{"compound": "Li2MgMnN2", "space_group": "P4/nmm", "method": "r2SCAN", "magnetization M [μB/atom]": 0.0}
{"compound": "beta-tin-type InSb", "space_group": "I-4m2", "method": "r2SCAN+rVV10", "magnetization M [μB/atom]": 0.0}
{"compound": "Tl3Al2F9", "space_group": "R3m", "method": "r2SCAN", "magnetization M [μB/atom]": 0.0}
{"compound": "Ba3ThSnS7", "space_group": "P6_3", "method": "r2SCAN", "magnetization M [μB/atom]": 0.0}
{"compound": "TiTaN", "space_group": "P31m", "method": "r2SCAN", "magnetization M [μB/atom]": 0.0}
{"compound": "CuAs2F7", "space_group": "Cm", "method": "r2SCAN+rVV10", "magnetization M [μB/atom]": 0.0}
{"compound": "NiRuAsO6", "space_group": "P312", "method": "r2SCAN+U", "magnetization M [μB/atom]": 0.0}
{"compound": "LiMn2Se2S", "space_group": "Cmc2_1", "method": "r2SCAN", "magnetization M [μB/atom]": 1.5}
{"compound": "Li5Fe3O8", "space_group": "F222", "method": "r2SCAN+U", "remark": "the magnetic order is undecided", "magnetization M [μB/atom]": 0.3}
{"compound": "Cs2WS4 (cesium tetrathiotungstate)", "space_group": "Pmn2_1", "method": "r2SCAN+rVV10", "magnetization M [μB/atom]": 0.0}
{"compound": "Sr3La2Al2O7(O2)2", "space_group": "I4/mmm", "method": "r2SCAN", "magnetization M [μB/atom]": 0.0}
{"compound": "KMnAs", "space_group": "P4/nmm", "method": "r2SCAN+rVV10", "magnetization M [μB/atom]": 0.0}
{"compound": "NdMg5Pt3", "space_group": "Amm2", "method": "PBEsol", "remark": "4f moments left out", "magnetization M [μB/atom]": 0.0}
{"compound": "Cs2(N3)Br", "space_group": "I4/mmm", "method": "r2SCAN+rVV10", "magnetization M [μB/atom]": 0.0}
{"compound": "Y2TeSe2", "space_group": "C2/m", "method": "HSE06", "magnetization M [μB/atom]": 0.0}
{"compound": "PH2Cl", "space_group": "P21", "method": "r2SCAN+D4", "magnetization M [μB/atom]": 0.0}